Calculated properties

## Sc1 Y4 (space group I4/m)
PBEsol results
C<sub>33</sub>: 62.78 GPa
C<sub>44</sub>: 35.28 GPa
isotropically averaged Drude plasma energy: 3.499 eV
Drude ħω_p (ab-plane component): 3.240 eV
Drude plasma energy ħω_p along the c axis: 3.967 eV
orientation-averaged ρλ product: 12.66 10⁻¹⁶ Ω m²

## LiNbO3-type MgSnO<sub>3</sub>
PBEsol results
C<sub>33</sub>: 262.5 GPa
C<sub>44</sub>: 93.65 GPa
ν<sub>VRH</sub>: 0.268
polycrystalline longitudinal sound velocity: 7.099 km/s
aggregate shear-wave velocity V<sub>S</sub>: 3.998 km/s
Debye temperature from elastic constants: 591.9 K

## La3Au3SbP2H3 (space group R3)
PBEsol results
C<sub>33</sub>: 106.5 GPa
C<sub>44</sub>: 54.92 GPa
ν<sub>VRH</sub>: 0.269
polycrystalline longitudinal sound velocity: 4.114 km/s
aggregate shear-wave velocity V<sub>S</sub>: 2.314 km/s
Debye temperature from elastic constants: 291.7 K

## Nb2Ti3Ir (space group R-3m)
PBEsol results
C<sub>33</sub>: 308.9 GPa
C<sub>44</sub>: 76.95 GPa
ν<sub>VRH</sub>: 0.324
polycrystalline longitudinal sound velocity: 5.603 km/s
aggregate shear-wave velocity V<sub>S</sub>: 2.861 km/s
Debye temperature from elastic constants: 375.5 K

## Au1 La1 N1 (space group P4/nmm)
HISS results
C<sub>33</sub>: 199.4 GPa
C<sub>44</sub>: 54.48 GPa
ν<sub>VRH</sub>: 0.282
polycrystalline longitudinal sound velocity: 4.340 km/s
aggregate shear-wave velocity V<sub>S</sub>: 2.392 km/s
Debye temperature from elastic constants: 301.1 K

## Ag1 F4 Lu1 (space group P4/mmm)
PBEsol results
C<sub>33</sub>: 133.0 GPa
C<sub>44</sub>: 17.18 GPa
50th-percentile optical transition energy: 11.18 eV
ν<sub>VRH</sub>: 0.349
polycrystalline longitudinal sound velocity: 4.279 km/s
aggregate shear-wave velocity V<sub>S</sub>: 2.061 km/s

## K1 La1 Te2 (space group R-3m)
PBEsol results
C<sub>33</sub>: 37.33 GPa
C<sub>44</sub>: 17.41 GPa
ν<sub>VRH</sub>: 0.259
polycrystalline longitudinal sound velocity: 3.151 km/s
aggregate shear-wave velocity V<sub>S</sub>: 1.797 km/s
Debye temperature from elastic constants: 177.4 K

## P2 Sc1 Ti2 Zr1 (space group I4mm)
PBEsol results
C<sub>33</sub>: 298.8 GPa
C<sub>44</sub>: 96.34 GPa
ν<sub>VRH</sub>: 0.247
polycrystalline longitudinal sound velocity: 7.131 km/s
aggregate shear-wave velocity V<sub>S</sub>: 4.135 km/s
Debye temperature from elastic constants: 542.2 K

## C5 Mo2 Si2 Ta1 (space group P3m1)
PBEsol results
C<sub>33</sub>: 435.1 GPa
C<sub>44</sub>: 41.77 GPa
ν<sub>VRH</sub>: 0.352
polycrystalline longitudinal sound velocity: 6.867 km/s
aggregate shear-wave velocity V<sub>S</sub>: 3.284 km/s
Debye temperature from elastic constants: 481.5 K

## Ti3Cu (space group P4/mmm)
PBEsol results
C<sub>33</sub>: 169.8 GPa
C<sub>44</sub>: 82.00 GPa
ν<sub>VRH</sub>: 0.313
polycrystalline longitudinal sound velocity: 5.965 km/s
aggregate shear-wave velocity V<sub>S</sub>: 3.113 km/s
Debye temperature from elastic constants: 418.6 K

## Ni2 Pt1 Si4 (space group R-3m)
PBEsol results
C<sub>33</sub>: 391.3 GPa
C<sub>44</sub>: 85.88 GPa
ν<sub>VRH</sub>: 0.331
polycrystalline longitudinal sound velocity: 6.049 km/s
aggregate shear-wave velocity V<sub>S</sub>: 3.039 km/s
Debye temperature from elastic constants: 426.2 K

## N6 V5 Zr1 (space group P-3m1)
PBEsol results
C<sub>33</sub>: 490.2 GPa
C<sub>44</sub>: 210.8 GPa
ν<sub>VRH</sub>: 0.288
polycrystalline longitudinal sound velocity: 9.002 km/s
aggregate shear-wave velocity V<sub>S</sub>: 4.912 km/s
Debye temperature from elastic constants: 784.7 K

## Mo3 V2 (space group R-3m)
HSE06 results
C<sub>33</sub>: 291.1 GPa
C<sub>44</sub>: 123.9 GPa
ν<sub>VRH</sub>: 0.344
polycrystalline longitudinal sound velocity: 6.461 km/s
aggregate shear-wave velocity V<sub>S</sub>: 3.151 km/s
Debye temperature from elastic constants: 433.2 K

## Ba1 Pt3 Si2 (space group P6/mmm)
PBEsol results
C<sub>33</sub>: 253.9 GPa
C<sub>44</sub>: 68.31 GPa
isotropically averaged Drude plasma energy: 5.595 eV
Drude ħω_p (ab-plane component): 4.348 eV
Drude plasma energy ħω_p along the c axis: 7.489 eV
orientation-averaged ρλ product: 11.47 10⁻¹⁶ Ω m²

## YNiSi (space group P4/nmm)
PBEsol results
C<sub>33</sub>: 158.2 GPa
C<sub>44</sub>: 54.06 GPa
isotropically averaged Drude plasma energy: 3.358 eV
Drude ħω_p (ab-plane component): 3.542 eV
Drude plasma energy ħω_p along the c axis: 2.954 eV
orientation-averaged ρλ product: 12.58 10⁻¹⁶ Ω m²

## Cu1 Ge2 Pd1 Sc1 (space group I-4m2)
PBEsol results
C<sub>33</sub>: 216.4 GPa
C<sub>44</sub>: 43.17 GPa
ν<sub>VRH</sub>: 0.356
polycrystalline longitudinal sound velocity: 4.898 km/s
aggregate shear-wave velocity V<sub>S</sub>: 2.313 km/s
Debye temperature from elastic constants: 306.8 K

## B1 La1 Ni1 Rh2 (space group P4/mmm)
HSE06 results
C<sub>33</sub>: 268.3 GPa
C<sub>44</sub>: 43.08 GPa
ν<sub>VRH</sub>: 0.338
polycrystalline longitudinal sound velocity: 5.190 km/s
aggregate shear-wave velocity V<sub>S</sub>: 2.569 km/s
Debye temperature from elastic constants: 350.7 K

## Ag1 Ni3 Ru2 (space group P4/mmm)
PBEsol results
C<sub>33</sub>: 288.5 GPa
C<sub>44</sub>: 125.3 GPa
ν<sub>VRH</sub>: 0.304
polycrystalline longitudinal sound velocity: 5.800 km/s
aggregate shear-wave velocity V<sub>S</sub>: 3.076 km/s
Debye temperature from elastic constants: 441.9 K

## C5 Nb2 V1 W2 (space group P3m1)
PBEsol results
C<sub>33</sub>: 814.1 GPa
C<sub>44</sub>: 110.1 GPa
ν<sub>VRH</sub>: 0.288
polycrystalline longitudinal sound velocity: 7.213 km/s
aggregate shear-wave velocity V<sub>S</sub>: 3.936 km/s
Debye temperature from elastic constants: 597.8 K

## Se1 Si2 Te1 Zr2 (space group P4mm)
PBEsol results
C<sub>33</sub>: 82.26 GPa
C<sub>44</sub>: 68.06 GPa
orientation-averaged ρλ product: 77.72 10⁻¹⁶ Ω m²
resistivity–mean free path product in the basal plane: 55.11 10⁻¹⁶ Ω m²
ν<sub>VRH</sub>: 0.198
polycrystalline longitudinal sound velocity: 5.257 km/s

## Co4 Ge3 La2 Zn1 (space group P-4m2)
PBEsol results
C<sub>33</sub>: 159.0 GPa
C<sub>44</sub>: 60.46 GPa
ν<sub>VRH</sub>: 0.367
polycrystalline longitudinal sound velocity: 4.719 km/s
aggregate shear-wave velocity V<sub>S</sub>: 2.161 km/s
Debye temperature from elastic constants: 286.2 K

## SrSWO6 (space group P3)
r²SCAN results
C<sub>33</sub>: 47.33 GPa
C<sub>44</sub>: 33.23 GPa
ν<sub>VRH</sub>: 0.335
polycrystalline longitudinal sound velocity: 3.857 km/s
aggregate shear-wave velocity V<sub>S</sub>: 1.920 km/s
Debye temperature from elastic constants: 263.7 K

## Al3 Hf2 Ru1 (space group R-3m)
PBEsol results
C<sub>33</sub>: 290.1 GPa
C<sub>44</sub>: 97.69 GPa
isotropically averaged Drude plasma energy: 3.732 eV
Drude ħω_p (ab-plane component): 3.456 eV
Drude plasma energy ħω_p along the c axis: 4.231 eV
orientation-averaged ρλ product: 12.34 10⁻¹⁶ Ω m²

## Ag1 Cd2 Ga1 S4 (space group I-42m)
PBEsol results
C<sub>33</sub>: 79.05 GPa
C<sub>44</sub>: 26.99 GPa
ν<sub>VRH</sub>: 0.365
polycrystalline longitudinal sound velocity: 4.370 km/s
aggregate shear-wave velocity V<sub>S</sub>: 2.013 km/s
Debye temperature from elastic constants: 238.2 K

## Ga2SbTe4 (space group I4/m)
PBEsol results
C<sub>33</sub>: 61.88 GPa
C<sub>44</sub>: 11.38 GPa
ν<sub>VRH</sub>: 0.254
polycrystalline longitudinal sound velocity: 2.537 km/s
aggregate shear-wave velocity V<sub>S</sub>: 1.457 km/s
Debye temperature from elastic constants: 155.3 K

## Rb2K2OBr2 (space group I4/mmm)
PBEsol results
C<sub>33</sub>: 31.35 GPa
C<sub>44</sub>: 4.56 GPa
ν<sub>VRH</sub>: 0.284
polycrystalline longitudinal sound velocity: 2.977 km/s
aggregate shear-wave velocity V<sub>S</sub>: 1.636 km/s
Debye temperature from elastic constants: 170.0 K

## ZnAgSb (space group P4/nmm)
PBEsol results
C<sub>33</sub>: 122.3 GPa
C<sub>44</sub>: 5.92 GPa
ν<sub>VRH</sub>: 0.443
polycrystalline longitudinal sound velocity: 3.253 km/s
aggregate shear-wave velocity V<sub>S</sub>: 1.042 km/s
Debye temperature from elastic constants: 130.7 K

## Ba1 Pt2 Zn4 (space group I4/mmm)
HSE06 results
C<sub>33</sub>: 242.2 GPa
C<sub>44</sub>: 31.78 GPa
ν<sub>VRH</sub>: 0.321
polycrystalline longitudinal sound velocity: 3.789 km/s
aggregate shear-wave velocity V<sub>S</sub>: 1.945 km/s
Debye temperature from elastic constants: 248.5 K

## Y2Pt3NiAl2 (space group P3m1)
PBEsol results
C<sub>33</sub>: 172.4 GPa
C<sub>44</sub>: 53.29 GPa
ν<sub>VRH</sub>: 0.327
polycrystalline longitudinal sound velocity: 4.375 km/s
aggregate shear-wave velocity V<sub>S</sub>: 2.220 km/s
Debye temperature from elastic constants: 284.0 K

## Al2 S2 Te1 (space group I4<sub>1</sub>md)
PBEsol results
C<sub>33</sub>: 52.06 GPa
C<sub>44</sub>: 21.83 GPa
highest Γ-point phonon frequency of the simulation cell: 474.6 cm^-1
ν<sub>VRH</sub>: 0.209
polycrystalline longitudinal sound velocity: 4.082 km/s
aggregate shear-wave velocity V<sub>S</sub>: 2.475 km/s

## O5 Sc2 Sr2 (space group P4/mmm)
PBEsol results
C<sub>33</sub>: 163.9 GPa
C<sub>44</sub>: 45.04 GPa
ν<sub>VRH</sub>: 0.385

## Ag2 Cu1 Sb1 Te4 (space group I-42m)
PBEsol results
C<sub>33</sub>: 60.59 GPa
C<sub>44</sub>: 18.17 GPa
ν<sub>VRH</sub>: 0.400
polycrystalline longitudinal sound velocity: 3.231 km/s
aggregate shear-wave velocity V<sub>S</sub>: 1.317 km/s
Debye temperature from elastic constants: 142.4 K